Calculated properties

C on O's site next to interstitial Cu in monoclinic HfO2 (space group P21/c) (charge 0, spin 1/2, on the O site with 4 Hf at a mean 2.20 Å, about C1 symmetry, nucleus: O with 1 Cu at 1.98 Å and 3 Hf at 2.11 to 2.20 Å, 3.04 Å from the atom with the most spin) was studied in DFT-HSE06, where its ¹⁷O principal hyperfine coupling constant (smallest in magnitude) equals -1.12 MHz, its intermediate-magnitude principal value of the ¹⁷O hyperfine tensor equals -1.41 MHz, its principal component of A(¹⁷O) with the largest absolute value equals -11.8 MHz and its core contribution to the ¹⁷O Fermi contact term equals 2.85 MHz.